First-principles data

K$_{3}$AuS$_{2}$ (R$\bar{3}$c) / r2SCAN+rVV10 / calculated band gap 2.88 eV
In$_{2}$AlSbSe$_{6}$ (C2/c) / HSE06 / calculated band gap 1.86 eV